When Zn-doped wurtzite BeO with Zn on 25% of cation sites (no applied stress, one quasirandom Be$_{36}$Zn$_{12}$O$_{48}$ supercell, single-domain homogeneous reversal by way of the h-BN-type structure) is calculated with r2SCAN meta-GGA, the c-axis spontaneous polarization, half the polarization change on switching is 111.2 μC/cm².
We ran DFT-LDA on polar orthorhombic (Pca21) Hf0.5Zr0.5O2 ((101) film at +3% biaxial strain, one quasi-random Hf16Zr16O64 cell, uniform polarization reversal with the polar and spacer layers swapping roles) (remark: not checked against measurements) and found that its c-axis spontaneous polarization, half the polarization change on switching is 47.7 μC/cm².